scandium germanide (Sc5Ge3) in P63/mcm, no. 193 (face: (1 0 2)) was studied in r2SCAN, where its minimum surface energy among terminations of the (102) plane equals 1.36 J/m² and its work function of the most stable (102) termination equals 3.72 eV.